First-principles data

crystal	space group	functional	remark	result
Sn₃Ga₃Sc₂	Pmmm	r²SCAN	-	formation energy -0.33 eV/atom
Zr₄C₂BiAs	P-6m2	r²SCAN	metallic, and in good metals electrons carry most of the heat	bulk over shear modulus 1.85; longitudinal sound speed 5.56 km/s; transverse sound speed 3.12 km/s; mean sound speed 3.47 km/s; Debye temperature 397 K; minimum lattice thermal conductivity 0.97 W/(m K)
EuBr₂·H₂O	Pnma	r²SCAN	-	site moments (Eu) 6.83 μB
CdCaTlBr₅	C2/c	r2SCAN+rVV10	-	mean Bader charge (Tl) 0.73 e; mean Bader charge (Ca) 1.57 e; mean Bader charge (Cd) 1.04 e; mean Bader charge (Br) -0.67 e